Calculated properties

PBE0-D3(BJ) on r2SCAN+rVV10 geometries gives one triplet O2 molecule in amorphous phase of SiO2 (one supercell's bottleneck, ring window of 9 Si + 9 O atoms, centered 2.25 Å from the nearest atom of the guest-free host, minimum contact distance d(O–O) = 2.56 Å) (remark: not checked against measurements; a learned potential made the glass; the search can miss sites where the gas takes an electron or reacts) an activation energy of permeability (peak of the lowest-barrier path across the glass, gas-phase reference) of 0.73 eV and a diffusion barrier (highest point on the lowest-barrier path through the glass, relative to the lowest-energy site) of 0.97 eV.
r2SCAN on r2SCAN+rVV10 geometries gives one Xe atom in OSG (SiCOH) with two methyl groups per three Si atoms (modeled as Si27C18O45H54) (single-cell bottleneck, center-to-nearest-atom distance 1.74 Å in the pristine glass, closest approach 2.88 Å between Xe and H) (remark: not checked against measurements; the glass is a bond-switching model; the top is approximate, as no saddle converged) an activation energy of permeability (peak of the lowest-barrier path across the glass, gas-phase reference) of 0.48 eV and a diffusion barrier (highest point on the lowest-barrier path through the glass, relative to the lowest-energy site) of 0.55 eV.